{"formula": "Ge2 O7 Sr1 Ti1", "sg": "C2, no. 5", "xc": "r2SCAN meta-GGA", "r2SCAN gap without the coupling [eV]": 3.48}
{"formula": "C₄H₁₂Cl₉NW₃", "sg": "P3̄m1, no. 164", "xc": "r2SCAN+rVV10", "electrons per atom (filled shells, N 2p)": 2.4, "band centre from the valence band top (filled shells, N 2p) [eV]": -7.33, "electrons per atom (filled shells, H 1s)": 0.6, "band centre from the valence band top (filled shells, H 1s) [eV]": -6.40, "electrons per atom (filled shells, W 5d)": 4.4, "band centre from the valence band top (filled shells, W 5d) [eV]": -3.38}